Within PBEsol on HSE06 geometries, a Fe interstitial (Feᵢ) in 4H-SiC (4H polytype, charge +1, spin 3/2, about C3v symmetry, nucleus: C with 4 Si at 1.89 to 1.94 Å and 1 Fe at 2.36 Å, 2.36 Å from the atom with the most spin, mean of 3 alike) is found to have an isotropic ¹³C hyperfine coupling constant of 12.4 MHz, a dipolar part of the ¹³C hyperfine interaction, (A∥ − A_iso)/2 of 2.52 MHz and a Voronoi spin population of the atom of 0.051 electrons.